Computed values

Task: estimate the harmonic transition-state theory on rev-vdW-DF2 result for the reaction HCOOH* → HCO* + OH* on Ru(10-15) precovered with 2.4 Me-amd per nm² (1.69 nm² cell, Me-amd: N,N'-dimethylacetamidinate) (remark: this method missed its lab check on clean surfaces' barriers; any barrier to entering the layer is left out).
Answer: log10 of the reactive sticking coefficient at 300 °C, neglecting site blocking by the layer -0.1